DFT results

According to PET-OMat-S (machine-learned potential), B2 ZrCu has a volume of 17.4 Å3/atom.